{"formula": "α-sodium ferrite", "sg": "R-3m", "case": "(11-20) facet, 7.6 Å film", "xc": "PBE", "remark": "not the ground state", "density of states within about 0.2 eV of the Fermi level [states/eV per atom]": 0.280}
{"formula": "Zr3Ta2C5", "sg": "R-3m", "xc": "LAK", "density of states within about 0.4 eV of the Fermi level [states/eV per atom]": 0.240}